Simulation summary

When FeSbO4 in I4_1md, #109 is calculated with HSE06, the average altermagnetic spin splitting (HSE06) is 0.156 eV. When Hf4Zr3N in P6_3/m, #176 is calculated with r²SCAN, the density is 10.32 g/cm³, the decomposition energy ΔE_d (compound minus competing phases) is 31 meV per atom, the cohesive energy E_c is 6.42 eV/atom and the density of states at the Fermi level is 0.52 per eV per atom. We ran r2SCAN+U on BaFeInO4 in Pc, #7 and found that its density is 6.12 g/cm³. We ran r²SCAN on Si3B22C4 in Cm, #8 and found that its magnetization M is 0.00 μB per atom. We ran r²SCAN on Zr3O2 in Cmc2_1, #36 and found that its V/N is 14.8 A^3/atom. We ran r²SCAN on NaCaBi in P4/nmm, #129 and found that its calculated band gap E_g is 0.75 eV. When ZrMo2O7 in P21/c is calculated with r2SCAN+rVV10, the calculated band gap E_g is 0.00 eV. When YScMnNiIr in Pnma, #62 is calculated with r²SCAN, the magnetization M is 0.00 μB per atom. When GeIrO3 in P2_1/c, #14 is calculated with r²SCAN, the ΔH_f is -1.29 eV/atom. When SnRu2Se4 in P2_1/c, #14 is calculated with r2SCAN+rVV10, the V/N is 20.0 A^3/atom. When Co2ZnGe in P-6m2 is calculated with r²SCAN, the V/N is 12.3 A^3/atom. We ran r²SCAN on Sr2CuNiCoFeN4 in P2 and found that its density is 5.63 g/cm³, its decomposition energy ΔE_d (compound minus competing phases) is 81 meV per atom and its cohesive energy E_c is 4.43 eV/atom. We ran r²SCAN on Fe7Co8Sn in R-3m and found that its magnetization M is 2.20 μB per atom. We ran r²SCAN on AlGeBi in Cc, #9 and found that its magnetization M is 0.00 μB per atom. When Nb3CoC3 in P4/mmm is calculated with r²SCAN, the calculated band gap E_g is 0.00 eV. When Fe6CoRh4Ga in Pmmm, #47 is calculated with r²SCAN, the magnetization M is 1.96 μB per atom.